DFT results

We ran ωB97M-V//ωB97X-D3(BJ) on the gas-phase ion-pair formation e⁻ + Rh(C5Me5)(C2H4) → Rh(C2H4)⁺ + C5Me5⁻ + e⁻ (remark: not checked against measurements) and found that its thermochemical threshold energy at 0 K is 8.90 eV.